DFT results

r2SCAN meta-GGA gives Ar at the coincidence interface of Mo(110) with TiN(001) (substituting for Mo 2.5 Å from the interface plane, one solute atom per 0.84 nm², matched at 12:10 surface cells, rotated by 26.2°, TiN strained by -1.9% and -4.1%) (remark: not checked against measurements; an idealized interface, with no sites tried inside the TiN) a dopant or impurity segregation energy, bulk Mo substitutional site as zero (negative if trapped) of -2.39 eV.
r2SCAN ΔSCF on HSE06 geometries gives an O atom (bonded to 1 Si at 1.61 Å, 1 Zr at 2.17 Å and 1 Hf at 2.49 Å; 2.9 Å from the defect's centre; 0.2 Å into the amorphous SiO2 from the interface) at an O vacancy with added Cl (charge 0; spin moment 1 μB; 0.6 Å into the orthorhombic Hf0.5Zr0.5O2 from the interface) in a stack of Hf0.5Zr0.5O2 (orthorhombic, (100) orientation) on SiO2 (amorphous) (remark: atoms' shifts narrowly missed their lab check; one small model of the interface; the alloy is an ordered stand-in; the mean of any spin-split line; includes this model's interface dipole) an O 1s binding-energy shift relative to the defect-free orthorhombic Hf0.5Zr0.5O2 mean line of 0.51 eV.
r2SCAN+rVV10//rev-vdW-DF2 predicts that the elementary step SiBrN(CH3)2* → SiN(CH3)2* + Br* on the Si-terminated ZrSi2(021) surface, axes c < a < b (remark: not checked against measurements) has a ΔE_rxn (species adsorbed separately) of -0.89 eV.
r2SCAN meta-GGA gives H_i in a-In-Sn-O (In:Sn = 1:1) (charge state -1, H forms a hydroxyl on an O with two In neighbours (2.12, 2.20 Å) and one Sn (2.42 Å), nearest other O 1.83 Å from H) (remark: a learned potential made the glass; this method's wavenumbers just missed their lab check) an O-H stretching mode frequency (harmonic) of 3501 cm⁻¹, an O-H bond length of 0.978 Å and a Bader charge of H of 0.62 e.
HSE06 on r2SCAN geometries predicts that an O atom (bonded to 1 In and 3 Zn; 2.41 Å from the defect) at an O vacancy with one H 3.2 Å away (charge -1; as H on metal; the missing O was bonded to 4 Zn; the metals nearest to the vacant site are Zn at 1.5 Å, Zn at 1.6 Å, Zn at 2.0 Å, Zn at 2.7 Å and Zn at 3.2 Å) in amorphous In-Zn oxide (In:Zn = 1:3) (remark: such values missed their lab check; a learned potential made the glass; it may ionize in a larger cell; metals trap two of the electrons, and in HSE06 such forms are almost never as stable as charge +1) has a ¹⁷O quadrupole coupling constant (C_Q) of -2.20 MHz.
PBEsol ΔSCF on HSE06 geometries predicts that a Zn atom (bonded to 4 O at 1.94 to 2.14 Å; 2.8 Å from the defect's centre; 0.4 Å into the amorphous InGaZn4O7 from the interface) at an O vacancy with added F (charge +1; 1.0 Å into the amorphous InGaZn4O7 from the interface) in a stack of amorphous Al2O3 on amorphous InGaZn4O7 (remark: atoms' shifts narrowly missed their lab check; one small model of the interface; includes a wider rearrangement of the stack) has a Zn 2p BE shift vs. the same atom without the defect of 0.73 eV, a Zn 2p initial-state shift referenced to the same atom without the defect of 0.73 eV and a final-state component of the Zn 2p CLS vs. the same atom in the defect-free cell of 0.00 eV.
r2SCAN+rVV10 gives the etch step *Ga + *NH + HF(g) + NH3(g) → *Ga-F + *NH-H + NH3(g) (HF splitting its H-F bond over Ga and NH, with NH3 as the proton's relay) on (10-10) surface of GaN with one NH2 bonded to each outermost gallium atom and one H to each outermost nitrogen atom (cell area 0.99 nm²) (remark: other bonds change too) a vibrational zero-point energy of the separated products relative to that of the separated reactants of 0.11 eV.
optB88-vdW//rev-vdW-DF2 gives the reaction CH3O* → HCHO* + H* on Rh(100) (remark: the same calculation in rev-vdW-DF2 missed its lab check) a barrier height from the adsorbed reactant to the transition state of 0.60 eV.
RPBE gives one Cu adatom on the Pt(111) surface biaxially compressed by 3% (remark: the same calculation in r2SCAN+rVV10 missed its lab check on metal adatoms) an energy of adsorption from the free atom (negative for stable adsorption) of -2.668 eV.
HSE06 hybrid DFT gives Mg on Al's site next to Zr on Al's site in α-Al2O3 (R-3c) (charge +1, spin 1/2, about C1 symmetry, nucleus: Al with 6 O at 1.85 to 1.95 Å, 3.28 Å from the atom with the most spin) (remark: the sign means little, as η is near 1) a quadrupole coupling constant CQ(²⁷Al) of 2.02 MHz and a quadrupole asymmetry parameter of 0.94.
HSE06 on r2SCAN+rVV10 geometries gives Janus monolayer TaOFCl of NbOI2 type with F on top and Cl on the bottom (optimized from a polar starting geometry) (remark: not checked against measurements; it has no polar well) an electrostatic potential difference (top vacuum minus bottom vacuum) of -1.183 V.
PBEsol on HSE06 geometries predicts that a Mg substitutional on Zn neighboring a Cu substitutional on Zn (Mg_Zn–Cu_Zn) in wurtzite ZnO (#186) (charge +1, spin 1, about C1 symmetry, nucleus: Cu with 4 O at 1.89 to 1.90 Å, part of the defect and with the most spin) (remark: not checked against measurements) has an e²Qq/h for ⁶³Cu of -55.7 MHz.
rev-vdW-DF2 gives the band of the Si-H stretch of SiH bonded to Cl and two Ir (one mode per cell) at the reacting site before the step SiH2Cl* → SiH2* + Cl* (earlier: SiH2Cl2 dissociates at its bond to Cl) on uncovered (111) face of iridium (1.0 nm² surface cell) (remark: not checked against measurements; one H had left the Si atom beforehand, which the equation doesn't show) a per-cell infrared absorption intensity for light polarized normal to the surface of 16 km/mol.
PBEsol on rescaled r2SCAN geometries predicts that the N interstitial (N_i) in NbC (#225) (in 1 bar NH3 + 1 bar H2, provided no compound precipitates) (remark: not checked against measurements; the defect's cell may have distorted, which slightly raises its energy) has a common logarithm of the equilibrium N-to-host atom ratio in solid solution at 100 °C of -57.5, a common logarithm of the equilibrium N-to-host atom ratio in solid solution at 400 °C of -30.7 and a common logarithm of the equilibrium N-to-host atom ratio in solid solution at 800 °C of -18.1.
r2SCAN+rVV10 gives an isolated Si adatom on single-layer WS2 (remark: not checked against measurements) an energy of adsorption from the free atom (negative for stable adsorption) of -1.315 eV.
r2SCAN meta-GGA gives interstitial S at the asymmetric 52.2° grain boundary (3 -4 0)/(2 -11 10) (Σ75) in bcc Mo (site ranked 85 of 93 from the most stable by a learned potential, 0.67 solute atoms per nm²) (remark: not checked against measurements; the solute changed the boundary's structure) an E_seg relative to the most stable site in bulk Mo (negative if bound) of 0.40 eV.